HF/Si(100) at a coverage of 3.4 HF per nm², starting from the clean p(2×2) buckled-dimer surface (surface unit cell of 1.18 nm²) was studied in r²SCAN+rVV10 (remark: from a provisional projection), where its mean F-Si ICOHP (added F bonded to 1 Si) equals -8.02 eV and its mean F-Si bond order ICOBI (added F bonded to 1 Si) equals 0.65.
Within r²SCAN+rVV10, β-phase Si3N4(0001) with 6.0 nm⁻² NH2 and 6.0 nm⁻² NH, with 2.0 nm⁻² NH2 exchanged for F (surface unit cell of 1.50 nm²) (remark: from a provisional projection) is found to have a mean F-Si ICOHP (added F bonded to 1 Si) of -8.54 eV and a mean F-Si bond order ICOBI (added F bonded to 1 Si) of 0.62.
Within r²SCAN+rVV10, initially bare Si0.5Ge0.5(100), with buckled dimers (p(2×2)), after adsorbing 13.1 F per nm² (1.23 nm² cell) (remark: a rebuilt layer, which a real surface needn't reach; from a provisional projection; one random arrangement of the alloy) is found to have a mean F-Si ICOHP (added F bonded to 1 Si) of -8.67 eV and a mean F-Si bond order ICOBI (added F bonded to 1 Si) of 0.68.
Within r²SCAN+rVV10, 4H-SiC(0001), with one H on each top Si atom, after replacing 6.1 H per nm² by F (surface unit cell of 0.98 nm²) (remark: from a provisional projection; on the hexagonally stacked one of this polytype's two terraces) is found to have a mean F-Si ICOHP (added F bonded to 1 Si) of -8.80 eV and a mean F-Si bond order ICOBI (added F bonded to 1 Si) of 0.67.
a restructured amorphous SiO2 surface bearing free OH groups following uptake of 2.8 HF per nm² (surface unit cell of 1.45 nm²) was studied in r²SCAN+rVV10 (remark: a rebuilt layer, which a real surface needn't reach; from a provisional projection; one patch of a glass that a learned potential made), where its mean F-Si ICOHP (added F bonded to 1 Si) equals -9.01 eV and its mean F-Si bond order ICOBI (added F bonded to 1 Si) equals 0.67.
initially bare CoSi2(111), ending in a Si-Co-Si trilayer, after adsorbing 24.6 F per nm² (surface unit cell of 1.10 nm²) was studied in r²SCAN+rVV10 (remark: a rebuilt layer, which a real surface needn't reach; from a provisional projection), where its mean F-Si ICOHP (added F bonded to 1 Si) equals -8.55 eV and its mean F-Si bond order ICOBI (added F bonded to 1 Si) equals 0.65.
initially clean NiSi(010) (Pnma setting, b the shortest axis) after adsorption of 3.5 F/nm² (surface unit cell of 1.13 nm²) was studied in r²SCAN+rVV10 (remark: from a provisional projection; the starting surface has a lower form), where its mean F-Si ICOHP (added F bonded to 1 Si) equals -7.98 eV and its mean F-Si bond order ICOBI (added F bonded to 1 Si) equals 0.63.